DFT results

Calculations on Zn on Al's site next to a vacancy of O in alpha-Al2O3 (space group R-3c) with PBE0 (remark: at or just beyond a band edge in HSE06) yield a (1-/2-) level relative to the valence band maximum of 8.58 eV and a (1-/2-) level's depth below the conduction band minimum of 0.28 eV.
Calculations on the Se vacancy (V_Se) in zinc-blende magnesium selenide (at the chemical potential limit most favorable to the defect) with r²SCAN+rVV10 with HSE06 band edges yield a formation energy at the VBM for charge state +2 of -2.23 eV, a formation energy at the VBM for charge state +1 of -0.31 eV, a formation energy at the VBM for charge state 0 of 1.67 eV and a formation energy at the VBM for charge state -1 of 5.48 eV.
Calculations on the (101) face of ErFe2Si2 (space group I4/mmm) (Er-terminated, with Fe beneath) with r²SCAN yield an E_vac − E_F of 2.6 eV.
With r²SCAN+rVV10 with HSE06 band edges, we obtain for Se substituting for As (Se_As) in BaGa2As2 (space group P2_1/c) (Wyckoff 4e, x = 0.29, y = 0.11, z = 0.97) (remark: further charges may be stable) a (1+/1-) level relative to the valence band maximum of 1.34 eV and a (1+/1-) level's depth below the conduction band minimum of 0.39 eV.